revTPSS predicts that a neutral W vacancy defect (Vac_{W}) (next to 4 Ga and 6 Si) in W2GaSi3 (space group No. 99) (24-atom supercell, referenced to the pure elements) (remark: doubtful: it includes the strain energy of another functional's geometry) has a defect formation energy of 3.33 eV.
WC predicts that the (001) surface of BaTeS3 (space group Pnma) (11.0 Å film) (remark: doubtful: it includes the strain energy of another functional's geometry) has a surface energy σ of 0.32 J/m².
r²SCAN+D3(BJ)-ATM predicts that a (100) slab of Ti5AlSn2 (space group No. 140) (film thickness 10.5 Å) has a work function φ of 4.33 eV.
mBEEF predicts that neutral interstitial Sn (Sn_{i}) in Mg2PbSnS4 (space group No. 10) (32-atom supercell, referenced to the pure elements) (remark: doubtful: it includes the strain energy of another functional's geometry) has a defect formation energy of 3.17 eV.
LDA predicts that Ag7Cu3 (space group No. 99) (remark: doubtful: it includes the strain energy of another functional's geometry) has a formation energy from the elements of 0.06 eV atom⁻¹.
HSE06 predicts that the (110) surface of CaScSe2 (space group P4/mmm) (11.2 Å film) (remark: doubtful: it includes the strain energy of another functional's geometry) has a surface energy σ of 0.37 J/m².
HSE06 gives Cd-site Zn (Zn_{Cd}) (site 2 of 6) in Cd8S7Se (space group No. 25) (1 of 16 replaced) a calculated maximum gap around the Fermi energy of 1.970 eV and a calculated HOMO-LUMO energy gap ΔE_HL of 1.970 eV.
r²SCAN+D3(BJ) predicts that a neutral Y vacancy defect (Vac_{Y}) in Y2CI2 (space group No. 164) (45 atoms per supercell) has a mean outward relaxation of the nearest neighbours around the defect of 0.260 angstrom and a largest displacement of a host atom of 0.261 angstrom.
HSE06 predicts that VRh (space group P4/mmm) (remark: doubtful: it includes the strain energy of another functional's geometry) has a formation energy from the elements of -0.46 eV atom⁻¹.
WC gives the (11-20) surface of TiCrC (space group R3m) (7.4 Å film) (remark: doubtful: it includes the strain energy of another functional's geometry) a surface energy σ of 3.09 J/m².
PBEsol gives CsRbK2Sr4Bi4 (space group I4mm) a V/N of 46.1 Å³/atom.
SOGGA11 predicts that Rh-site Pd (Pd_{Rh}) (site 1 of 3) in Sc2Ir3Rh3B4 (space group No. 10) (1 of 6 replaced) has a D(E) averaged from about 0.4 eV below to about 0.4 eV above E_F of 0.372 states/eV per atom.